{"compound": "CaVC", "space_group": "P-1", "method": "r2SCAN", "ΔEf [eV atom⁻¹]": -0.2}
{"compound": "InAlNbTe5", "space_group": "P2_1, #4", "method": "r2SCAN+rVV10", "ΔEf [eV atom⁻¹]": -0.5}